Crystal & Symmetry & System & Functional & Remark & Result \\
\hline
Mo & Im-3m, #229 & ordered alloy formed by replacing 1 out of every 16 Mo atoms with La, neutral Mo$_{15}$La supercell, space group Pm-3m, uniaxial tension along [100], transverse stresses relaxed & r2SCAN meta-GGA & - & volumetric strain at a tensile strain of 10.5% 5.2 %; volumetric strain at a tensile strain of 11.2% 5.4 %; volumetric strain at a tensile strain of 11.9% 5.5 %; volumetric strain at a tensile strain of 12.5% 5.6 % \\
amorphous In2O3 & - & O atom (neighbours In at 2.06 Å (which has 5 O), In at 2.07 Å (5 O), In at 2.07 Å (6 O); 2.51 Å from the defect) at an O vacancy (charge 0; the missing O was bonded to 4 In; nearest metals In at 1.9 Å, In at 2.0 Å, In at 2.4 Å, In at 2.5 Å and In at 3.6 Å), 1 eV broadening, energy scale calibrated to ZnO's measured peak & r2SCAN with a full core hole & not checked against measurements; a learned potential made the glass; it may ionize in a larger cell & O K-edge XANES peak height (absolute cross section, peak 1 of 4) 0.86 Mb; O K-edge XAS intensity at the top of peak 2 of 4 (as a cross section) 0.76 Mb; absolute height of the 3rd of 4 oxygen K-edge absorption peaks 0.72 Mb; photoabsorption cross-section σ at O K-edge peak 4 of 4 0.34 Mb \\
aminated monoclinic HfO2(001), with 3.8 bridging NH2 and 3.8 bridging OH per nm², then modified (added HCl: 1.9 per nm²) & - & recoil ejection of Cl from the surface, one trajectory with 6.975 eV imparted along the outward normal to Cl lying 0.96 Å below the uppermost atom and held to the surface by 2 Cl-Hf bonds, 1.06 nm² surface cell at 0 K & r2SCAN molecular dynamics & - & ΔE$_{pot}$ at 65.68 fs 2.62 eV; ΔE$_{pot}$ at 77.68 fs 2.97 eV; ΔE$_{pot}$ at 89.68 fs 3.31 eV; ΔE$_{pot}$ at 101.68 fs 3.62 eV \\
Si(100)-(2×1), with one OH and one H on each dimer, and every OH on the same side of the row & - & Cl atom (bonded to Nb; Cl-Nb 2.33 Å; one of 4 alike) of intact adsorbed NbCl5, coverage 0.85 per nm² & r2SCAN on r2SCAN+rVV10 geometries & the surface is metastable, as it has a lower form & ground-state QTAIM charge of Cl -0.51 e; max–min spread in initial-state Cl 2p3/2 chemical shifts among like atoms 0.13 eV \\
ZB InP & - & Cd$_{In}$–P$_{In}$ pair, minimum-energy configuration at every charge state & DD-r2SCAN & - & (+1/0) thermodynamic transition level above the valence band edge 1.20 eV; pressure derivative of the (+1/0) level position above the valence-band maximum 26 meV/GPa; pressure coefficient of the energy separation from the (+1/0) level up to the CBM 62 meV/GPa \\
Ag & Fm-3m, #225 & stretched along [211], otherwise unconstrained & r2SCAN meta-GGA & - & frequency of the softest non-translational phonon mode in a small supercell under 5% tensile strain (negative values denote imaginary modes) 1.48 THz; frequency of the softest non-translational phonon mode in a small supercell under 7.5% tensile strain (negative values denote imaginary modes) 1.15 THz \\
a-In-Ga-O (cation ratio In:Ga = 3:1) & - & O atom (bonded to 2 In and 2 Ga; 3.93 Å from the defect) at an O vacancy holding one H (charge +1; as H on metal; the missing O was bonded to 3 In and 1 Ga; nearest metals Ga at 2.0 Å, In at 2.1 Å, In at 2.2 Å, In at 2.4 Å and In at 3.6 Å) & HSE06 on r2SCAN geometries & such values missed their lab check; a learned potential made the glass & C_Q(¹⁷O) 1.04 MHz \\
a-In-Zn-O (cation ratio In:Zn = 1:5) & - & Zn atom (bonded to 4 O; 3.45 Å from the defect) at an O vacancy (charge +2; the missing O was bonded to 4 Zn; nearest metals Zn at 1.9 Å, Zn at 1.9 Å, Zn at 2.1 Å, Zn at 2.3 Å and Zn at 3.4 Å) & HSE06 on r2SCAN geometries & such values missed their lab check; a learned potential made the glass; includes a lasting rearrangement of the glass & ⁶⁷Zn quadrupole coupling constant (C_Q) -24.8 MHz \\
Ru(0001) with one fcc-bound H atom per top-layer Ru atom & - & Si atom (bonded to H and N, and to 3 Ru of the surface) of intact adsorbed SiH3(NMe2), surface coverage 0.99 nm⁻² & PBEsol ΔSCF on r2SCAN+rVV10 geometries & its lab check passed, but had no case like this & Si 2p3/2 binding energy (referenced to the Fermi level, calibrated to one measured line) 100.46 eV \\
wurtzite GaN & P63mc & Li on Ga's site next to Mn on Ga's site, charge 0, spin 1, about Cs symmetry, nucleus: Ga with 4 N at 1.93 to 2.01 Å, 3.2 Å from the atom with the most spin, mean of 2 alike & HSE06 hybrid DFT & the isotropic part lacks core polarization & gallium-69 contact hyperfine constant 27.1 MHz; Ga-69 dipolar hyperfine constant A$_{dip}$ (A∥ = A$_{iso}$ + 2A_dip) 1.96 MHz \\
crystalline ZnTe (F-43m) containing 6.25 Cl_Te impurities per hundred Te sites (1.1×10²¹ cm⁻³) & - & non-SOC calculation, ordered array of charge-neutral dopants, undoped r2SCAN+rVV10 cell parameters & HSE06 on r2SCAN geometries & not checked against measurements & Ω$_{cell}$ × rms electron–dopant matrix element M$_{kk}$′ for k and k′ 1.03 Å⁻¹ apart at 0.39 eV from the band edge 120 eV Å³ \\
amorphous Ga-Zn oxide (Ga:Zn = 1:1) & - & O atom (of those within 4 Å) whose 1s level changes most at an O vacancy (charge +2) & LAK on r2SCAN geometries & such values missed their lab check; a learned potential made the glass; most sites include a lasting rearrangement of the glass & average absolute ¹⁷O quadrupole coupling constant C_Q for 36 sites 4.23 MHz; min abs(C_Q) of ¹⁷O over 36 sites 1.11 MHz; maximum magnitude of the ¹⁷O quadrupolar coupling constant C_Q over 36 sites 6.29 MHz; SD (1σ) of abs(C_Q) for ¹⁷O over 36 sites 1.41 MHz; average absolute ¹⁷O quadrupole coupling constant C_Q for the 12 sites where O is bonded to 2 Ga and 1 Zn 5.20 MHz; average absolute ¹⁷O quadrupole coupling constant C_Q for the 3 sites where O is bonded to 2 Ga and 2 Zn 3.32 MHz \\
C substituting for Si near the SiO$_2$/4H-SiC interfaces on the (0001) and (000-1) faces, model 3 & - & Si-face (0001) 4H-SiC/SiO$_2$ interface 1, 0.8 Å into the 4H-SiC, 3C+1O coordination & HSE06 hybrid DFT & one site in one model; this method missed its lab check & ε$_{vert}$(-1 → -2) − E$_{VBM}$ of 4H-SiC 3.48 eV; Franck-Condon shift in the final state of the -1 → -2 charge transition 0.47 eV; ε$_{vert}$(-2 → -1) − E$_{VBM}$ of 4H-SiC 2.28 eV; Franck-Condon shift in the final state of the -2 → -1 charge transition 0.73 eV; ΔQ (-1/-2) 1.2 amu^½ Å \\
β-Si$_3$N$_4$(0001) with a mixed termination of 6.0 NH$_2$ nm⁻² and 6.0 NH nm⁻² & - & etch step (*N)2(*NH)SiCl + HF(g) + H2O(g) → (*N)2SiClF···*NH2 + H2O(g) (HF adding across the Si-N back bond (to *NH), with H2O as the proton's relay), 1.50 nm² supercell & transition-state theory on HSE06-D3(BJ)//r2SCAN+rVV10 with a CCSD(T) cluster correction & r2SCAN+rVV10 missed its lab check on barriers & base-10 logarithm of the first-order rate constant in s⁻¹ for reaction of the adsorbed reactant at 25 °C -18.6; base-10 logarithm of the first-order rate constant in s⁻¹ for reaction of the adsorbed reactant at 250 °C -5.3; base-10 logarithm of the first-order rate constant in s⁻¹ for reaction of the adsorbed reactant at 600 °C 1.8 \\
4H-SiC & P63mc & Sc on Si's site next to interstitial F, in its lowest form at each charge & HSE06 hybrid DFT & not checked against measurements & (+1/0) thermodynamic transition level above the valence band edge 0.46 eV; pressure derivative of the (+1/0) level position above the valence-band maximum 7 meV/GPa; pressure coefficient of the energy separation from the (+1/0) level up to the CBM -4 meV/GPa \\
NbOI$_2$-type phase of monolayer NbOI$_2$ & - & at -2% strain along the halogen-bridged axis with the other axis held, in a form with the cell's two metals shifted opposite ways, on the polar form's lattice & r2SCAN+rVV10 & not checked against measurements & energy difference ΔE (this structure minus the polar one) 3.69 meV per 8-atom cell \\
the aqueous cleavage of the Si-Si bond of Si(OH)3-SiH2PH2 (a cluster model of phosphorus-doped silicon) by OH⁻ & - & 3 further explicit waters, etchant at 1 mol/L, associative path & DLPNO-CCSD(T)/CBS//B3LYP-D4 plus ωB97M-V/SMD solvation & this method missed its lab check; the change with temperature is unreliable & base-10 logarithm of the per-bond Eyring rate in s⁻¹ at 80 °C and an etchant concentration of 1 mol L⁻¹ 4.0 \\
the gas-phase oxygen transfer Rh(EtCp) + N2O → RhO(EtCp) + N2 & - & - & ωB97X-D3(BJ) & spin-contaminated & entropy of activation at 298 K and 1 bar from the separated reactants, singlet pathway -170.5 J/(mol K); zero-point part of the transition-state enthalpy, singlet route, relative to infinitely separated reactants 0.2 kJ mol⁻¹ \\
rutile TiO$_2$ & - & V$_{Ti}$–H$_{i}$ pair, charge -3, Cs symmetry, local vibrational mode: the highest of 2, mainly a stretch of O-H & r2SCAN meta-GGA & the perfect host has unstable modes in r2SCAN & v = 0 → 1 transition wavenumber in this mode's one-dimensional anharmonic potential 3422 cm-1; anharmonic wavenumber of the first overtone 6650 cm-1; anharmonic fundamental ν$_{01}$ after H → D isotopic substitution 2527 cm-1; frequency ratio r = ω_H/ω$_D$ including anharmonicity 1.354; relative anharmonic shift from the harmonic wavenumber -5.1 % \\
CH$_3$ on Al/Co-terminated CoAl(110) with 6.6 preadsorbed Cl atoms/nm² & - & 0.91 nm² surface supercell & r2SCAN+rVV10//rev-vdW-DF2 & the same calculation in rev-vdW-DF2 missed its lab check on clean surfaces; the slab's lower magnetic state isn't used & surface binding energy of the adsorbate, E$_b$ (negative if bound) -1.47 eV; E$_{ads}$ − E$_{ads}$(clean surface), positive if weaker 0.84 eV \\
a-In–Ga–Zn–O with cation ratio In:Ga:Zn = 3:1:1 & - & O atom (bonded to 2 In and 1 Zn at 1.84 to 2.04 Å), pristine, quenched model 8 & r2SCAN meta-GGA & such values missed their lab check; a learned potential made the glass & C_Q(¹⁷O) 5.41 MHz; η (EFG) 0.10 \\
Ru at the Σ9 (114)[1-10] symmetric tilt grain boundary in fcc Rh & - & one solute atom per 1.23 nm² & r2SCAN meta-GGA & only its sign was checked against measurements; the host has moments that may be an artifact; the fracture surfaces are metastable & free-surface minus interface segregation energy per solute atom (Rice-Wang, negative = embrittling), with the most stable site on either fracture surface -0.05 eV; areal change in separation energy caused by the solute, for the most favorable site on either fracture surface -0.01 J/m² \\
H interstitial in amorphous In-Hf-O (In:Hf = 5:1) & - & total charge -1, r(H–In)₁ = 1.80 Å, r(H–In)₂ = 1.89 Å, r(H···O) = 2.54 Å to the nearest O & r2SCAN meta-GGA & a learned potential made the glass; this method's wavenumbers just missed their lab check & harmonic ν$_{max}$ of H 1613 cm-1; net Bader charge of H -0.38 e \\
Ca2Pt2Cd & Immm & - & GGA-PBEsol & not checked against measurements & combined area of the spin-up and spin-down Fermi surfaces 21.4 Å⁻²; ⟨v$_F$⟩ 7.25 ×10⁵ m/s; density of states at the Fermi level 0.430 states/(eV atom) \\